* CH3O* + SiCl* formation from SiClOCH3* on the (210) plane of HfSi with a terminating Si layer (unit cell edges b < c < a): harmonic transition-state theory on RPBE//rev-vdW-DF2 log10 of the forward rate constant in s⁻¹ (200 °C) 10.3, log10 of the forward rate constant in s⁻¹ (300 °C) 10.8, log10 of the forward rate constant in s⁻¹ (400 °C) 11.2, log10 of the backward rate constant in s⁻¹ (300 °C, per site at unit coverages) 7.7
* SiHCl3* → SiCl3* + H* step on Si-terminated CoSi2(111) at a CO precoverage of 3.6 nm⁻², 1.12 nm² cell: harmonic transition-state theory on r2SCAN+rVV10//rev-vdW-DF2 (remark: the same calculation in rev-vdW-DF2 missed its lab check on clean surfaces' barriers; may be too fast, as any rise to the separated fragments isn't counted) log10 of the forward rate constant in s⁻¹ (200 °C) 3.3, log10 of the forward rate constant in s⁻¹ (300 °C) 4.9, log10 of the forward rate constant in s⁻¹ (400 °C) 6.0, log10 of the reaction probability per collision from the gas (300 °C, if the layer doesn't block it) -7.1
* the reaction C2H5* + O* → CH3CH* + OH* on Ir(100): harmonic transition-state theory on rev-vdW-DF2 (remark: this method missed its lab check on barriers) log10 of the forward rate constant in s⁻¹ (200 °C, per site at unit coverages) 7.7, log10 of the forward rate constant in s⁻¹ (300 °C, per site at unit coverages) 8.5, log10 of the forward rate constant in s⁻¹ (400 °C, per site at unit coverages) 9.0, log10 of the backward rate constant in s⁻¹ (300 °C, per site at unit coverages) 4.5
* elementary step Ta(CH3)3Cl2(ads) + H(ads) → Ta(CH3)3Cl(ads) + HCl(ads) on Al-terminated Al3Ta(110) at a precoverage of 17.2 H nm⁻², 1.4 nm² cell: harmonic transition-state theory on rev-vdW-DF2 (remark: this method missed its lab check on clean surfaces' barriers; the surface itself rearranges; the layer rearranges into a higher form than its reference, and a lower one may exist; the barrier may be too high, as the path starts above the reactants' lowest state; the search may have missed a lower arrangement of the layer; may include a further rebuilding of the surface; the path's real top is probably higher; a lower path may have been missed; only an estimate, as no saddle converged; may be too fast, as any rise to the separated fragments isn't counted) log10 of the forward rate constant in s⁻¹ (200 °C, per site at unit coverages) -19.7, log10 of the forward rate constant in s⁻¹ (300 °C, per site at unit coverages) -13.6, log10 of the forward rate constant in s⁻¹ (400 °C, per site at unit coverages) -9.3
* the reaction HI* → H* + I* on Si-terminated NbSi2(10-12) precovered with 5.2 I per nm², 1.53 nm² cell: harmonic transition-state theory on optB88-vdW//rev-vdW-DF2 (remark: the same calculation in rev-vdW-DF2 missed its lab check on clean surfaces' barriers; the surface itself rearranges; the saddle is mainly another motion than the bond's breaking) log10 of the forward rate constant in s⁻¹ (200 °C) 10.6, log10 of the forward rate constant in s⁻¹ (300 °C) 10.9, log10 of the forward rate constant in s⁻¹ (400 °C) 11.1, log10 of the backward rate constant in s⁻¹ (300 °C, per site at unit coverages) 1.3
* reaction Ta(N(CH3)2)4(NH)* + H* → Ta(N(CH3)2)3(NH)* + HN(CH3)2* on N-terminated ε-TaN(10-11): harmonic transition-state theory on rev-vdW-DF2 (remark: this method missed its lab check on barriers) log10 of the forward rate constant in s⁻¹ (200 °C, per site at unit coverages) -10.7, log10 of the forward rate constant in s⁻¹ (300 °C, per site at unit coverages) -6.6, log10 of the forward rate constant in s⁻¹ (400 °C, per site at unit coverages) -3.7, log10 of the backward rate constant in s⁻¹ (300 °C, per site at unit coverages) -16.8
* AlH(CH3)2* → Al(CH3)2* + H* on Al/Ni-terminated NiAl(110) with 3.7 Cp/nm² preadsorbed, 1.64 nm² cell: harmonic transition-state theory on RPBE//rev-vdW-DF2 (remark: the layer rearranges into a higher form than its reference, and a lower one may exist) log10 of the forward rate constant in s⁻¹ (200 °C) 11.5, log10 of the forward rate constant in s⁻¹ (300 °C) 11.9, log10 of the forward rate constant in s⁻¹ (400 °C) 12.2
* surface reaction Al(CH3)2I* → Al(CH3)2* + I* over η2-CuAl(001) (Al/Cu termination, b < c < a setting): harmonic transition-state theory on r2SCAN+rVV10//rev-vdW-DF2 (remark: the same calculation in rev-vdW-DF2 missed its lab check on barriers) log10 of the forward rate constant in s⁻¹ (200 °C) 8.5, log10 of the forward rate constant in s⁻¹ (300 °C) 9.3, log10 of the forward rate constant in s⁻¹ (400 °C) 9.8, log10 of the backward rate constant in s⁻¹ (300 °C, per site at unit coverages) 9.8, log10 of the reaction probability per collision from the gas (300 °C) 0.0